DFT results

## strontium gold silicide (Sr3Au4Si4) (Immm, #71)
r²SCAN results
real relative permittivity (n² − k²) at 633 nm: -0.19
dielectric loss factor ε″ at 633 nm wavelength: 10

## RbSb(AsO4)2 (P-3)
r2SCAN shifted to the HSE06 gap results
photon energy at which the direct absorption coefficient reaches 1 μm⁻¹: 4.93 eV
calculated blueshift of the absorption onset from the bandgap: 0.51 eV
photon energy at which the direct absorption coefficient reaches 10 μm⁻¹: 5.57 eV
linear absorption coefficient (direct transitions, 589 nm): 0.00 per μm
ideal solar conversion efficiency of a 0.5 micron thick PV cell without phonon-assisted absorption: 0.0 %

## thallium terbium scandium telluride (Tl2TbScTe4) (P2/m, #10)
r2SCAN+rVV10 results
m*_DOS (electrons): 1.7 m₀
effective conduction band density of states (300 K): 5.7e+19 cm^-3
energy offset of the second conduction band from the first: 0.11 eV
effective mass of a hole (m*_h): 0.20 m₀
effective hole mass for density of states calculations: 0.21 m₀
300 K effective density of valence-band states N_V: 2.4e+18 cm^-3

## protactinium technetium hydride (PaTcH5) (Immm, #71)
r²SCAN results
EFG tensor eigenvalue V_zz for Tc: 19.4 ×10²¹ V/m²
(V_xx − V_yy)/V_zz at the Tc site: 0.19
absolute value of eQV_zz/h at the technetium nucleus: 60.4 MHz
maximum technetium nuclear quadrupole resonance (NQR) frequency: 10.0 MHz